DFT results

Within GGA-PBE, the corundum-type In₂S₃(0001) surface (6.0-Å-thick slab) is found to have a γ_surf of 0.23 J/m^2. Within GGA-PBEsol, the pyrite-type RhTe₂(001) surface (6.4-Å-thick slab) is found to have a γ_surf of 0.65 J/m^2. the CoIr₂(0001) surface (No. 164) (6.4-Å-thick slab) was studied in PW91 (remark: doubtful: it includes the strain energy of another functional's geometry), where its γ_surf equals 2.01 J/m^2. the hexagonal FeTe(112̄0) surface (6.0-Å-thick slab) was studied in GGA-PBEsol, where its γ_surf equals 0.96 J/m^2. the rutile-type RuO₂(001) surface (7.8-Å-thick slab) was studied in MACE-MPA-0 (machine-learned potential), where its γ_surf equals 1.71 J/m^2. The (11-20) surface of AgCoO2 (R-3m) (5.7 Å film) was studied in PET-OMAD-S (machine-learned potential), where its γ_surf equals 1.53 J/m^2. the GeSiN₂O(001) surface (No. 4) (4.8-Å-thick slab) was studied in MACE-MPA-0+D3(BJ) (machine-learned potential), where its γ_surf equals 1.58 J/m^2. Within MACE-MPA-0 (machine-learned potential), the Si₂CGe(100) surface (No. 31) (5.0-Å-thick slab) is found to have a γ_surf of 0.99 J/m^2. the CuAl₆(100) surface (No. 12) (4.4-Å-thick slab) was studied in GGA-PBE, where its γ_surf equals 0.99 J/m^2. Experimentally, the (110) surface of GaAs (F-43m) has a surface energy of 0.87 J/m² ((110) face, fracture energy, fracture experiments). Within PET-OMAD-S (machine-learned potential), the GaAs(110) surface (6.1-Å-thick slab) is found to have a γ_surf of 0.66 J/m^2. the monoclinic CoGe(100) surface (5.7-Å-thick slab) was studied in GGA-PBEsol, where its γ_surf equals 2.04 J/m^2. Within GGA-PBE, the HgIn(112̄0) surface (No. 166) (11.1-Å-thick slab) is found to have a γ_surf of 0.29 J/m^2.